First-principles data

crystal & space group & system & method & remark & result \\
\hline
monoclinic HfO₂ & P2₁/c, No. 14 & lutetium–vacancy complex (LuHf–VO), charge +1, on the O site with 3 Hf at 2.04 to 2.14 Å, atom: O with 2 Hf at 1.99 to 2.10 Å and 1 Lu at 2.21 Å, 2.2 Å from the defect & r²SCAN ΔSCF & such values missed their lab check & O 1s core-level shift relative to the same site in the perfect crystal 0.22 eV; O 1s XPS chemical shift vs. the mean of all oxygen sites in the defect-free crystal -0.02 eV; initial-state component of the oxygen 1s XPS chemical shift, referenced to the same crystallographic site in the defect-free host 0.26 eV; screening contribution to the O 1s binding-energy shift with respect to the corresponding site in the pristine crystal -0.04 eV \\
alpha-Al₂O₃ & R3̄c, No. 167 & calcium–hydrogen complex (Ca_Al–Hᵢ), charge 0, atom: O with 1 H at 0.98 Å, 3 Al at 1.91 to 2.14 Å and 1 Ca at 2.37 Å, 1.0 Å from the defect & HSE06 ΔSCF on r²SCAN geometries & such values missed their lab check & O 1s core-level binding energy shift from the defect-free crystal 1.96 eV \\